First-principles data

Calculations on gaseous Hf(OMe)4(py)⁺ (doublet, cation of: tetramethoxo(pyridine)hafnium) with ωB97X-D3(BJ) yield a shortest centre–ligand Hf–O bond distance of 1.915 angstrom, a largest Hf–O separation between centre and ligand of 2.292 angstrom, a d(Hf–N) of 2.293 angstrom, a smallest nitrogen–hafnium–oxygen angle of 92 degrees, a widest N–Hf–O angle of 175 degrees and a smallest O–Hf–O bond angle of 83 degrees.